r2SCAN on r2SCAN+rVV10 geometries gives an m-ZrO₂ (011) slab in vacuum (P21/c, 8 cation layers) (H₂O coverage of 2 per 38 Å² on each side) (remark: the same calculation in r2SCAN+rVV10 missed its lab check) a surface energy (mean of both faces, relative to the crystal and free H2O at 0 K) of 0.15 J/m² and an energy change from the bare film (per H2O taken up, negative if favorable) of -1.705 eV.
LDA on r2SCAN+rVV10 geometries gives an m-Hf₀.₅Zr₀.₅O₂ (010) slab in vacuum (P21/c, 6 cation layers) (alternating Hf/Zr planes, 1 extra O in peroxide form per face per 27 Å² cell) (remark: not checked against measurements) a surface energy (mean of both faces, relative to the crystal and free O2 at 0 K) of 1.34 J/m², an energy relative to the bulk monoclinic (P21/c) phase and free O2 at 0 K of 369.9 meV per cation, an energy change from the bare film (per O added as a peroxide, taking up O2, negative if favorable) of -0.512 eV and a magnitude of the difference between its faces' vacuum levels of 0.01 eV.
one-shot HSE06 on r2SCAN+rVV10 orbitals and geometries gives a free-standing (101) film of 12 cation layers cut from non-polar orthorhombic (Pbcn) HfO2 (indexed on a 4.9 × 5.7 × 5.2 Å cell, bare) (remark: not checked against measurements) a surface energy (mean of both faces) of 1.64 J/m², an energy relative to the bulk monoclinic (P21/c) phase of 413.8 meV per cation and an energy of the crystal that it was cut from relative to the bulk monoclinic (P21/c) phase of 65.4 meV per cation.